First-principles data

## Pb2SSe (P4/mmm)
DFT (PBE) results
ΔE relative to Pmm2: 0.79 meV per atom

## Pb<sub>2</sub>ZrTiO<sub>6</sub> (lead zirconate titanate 50/50) (P4mm, #99)
DFT (PBEsol) results
remark: doubtful: it includes the strain energy of another functional's geometry
ΔE relative to Pmm2: -9.77 meV per atom

## Ta2O5 (Pmmn)
AM05 results
remark: doubtful: it includes the strain energy of another functional's geometry
ΔE relative to Pmm2: -41.17 meV per atom

## BaSrZr<sub>2</sub>O<sub>6</sub> (P4/mmm, #123)
DFT (PBEsol) results
remark: doubtful: it includes the strain energy of another functional's geometry
ΔE relative to Pmm2: 0.55 meV per atom

## Ta<sub>2</sub>S<sub>5</sub> (Pbam, #55)
DFT (PBEsol) results
ΔE relative to Pmm2: -20.70 meV per atom

## Ba2SnTiO6 (Fm-3m)
revPBE results
remark: doubtful: it includes the strain energy of another functional's geometry
ΔE relative to Pmm2: -0.31 meV per atom

## Fe<sub>4</sub>STe<sub>3</sub> (P4mm, #99)
PW91 results
remark: doubtful: it includes the strain energy of another functional's geometry
ΔE relative to Pmm2: -7.07 meV per atom

## Au<sub>3</sub>Sb (Pmmn, #59)
PET-OMat-S (machine-learned potential) results
remark: doubtful: it relaxed to a cell whose proportions differ from the given one's by over 8%
ΔE relative to Pmm2: -22.84 meV per atom

## K2TaNbO6 (Fm-3m)
DFT (PBE) results
remark: doubtful: it includes the strain energy of another functional's geometry
ΔE relative to Pmm2: 2.63 meV per atom

## Sr<sub>2</sub>SnPbO<sub>6</sub> (P4mm, #99)
DFT (LDA) results
ΔE relative to Pmm2: -2.15 meV per atom

## Sn2ZrTiO6 (P4mm)
LAK results
remark: doubtful: it includes the strain energy of another functional's geometry
ΔE relative to Pmm2: -6.96 meV per atom

## MgZnO<sub>2</sub> (P3m1, #156)
DFT (PBEsol) results
ΔE relative to Pmm2: 4.80 meV per atom